First-principles data

EAM (force field) run on CuCo3 [P4/mmm] finished: volume = 11 Å^3/atom
PET-OMat-S (machine-learned potential) run on Fe6CuSn4 [R-3m] finished: volume = 16 Å^3/atom
rev-vdW-DF2 run on ordered PbS₀.₅Se₀.₅ [R3̄m] finished: volume = 28 Å^3/atom
PET-OMat-S+D3(BJ) (machine-learned potential) run on CaTiO₂Se [Amm2], at 10 GPa finished: volume = 15 Å^3/atom
GGA-PBEsol run on HgGeSb2 [R3m], +0.8% uniaxial strain along [0001] finished: volume = 32 Å^3/atom
LDA run on NaLiClBr [R3m], at 1 GPa finished: volume = 19 Å^3/atom
LDA run on vacancy-ordered double perovskite rubidium hexabromostannate [Fm3̄m], at 2 GPa finished: volume = 29 Å^3/atom
GGA-PBE run on BaSrHfSnO₆ [P4/n] finished: volume = 14 Å^3/atom